Simulation summary

* Na3PaTe4 (space group Cmmm): r2SCAN+rVV10 D_calc 5.35 g cm⁻³, formation energy with respect to competing phases 28 meV atom⁻¹, cohesive energy of the solid 3.63 eV per atom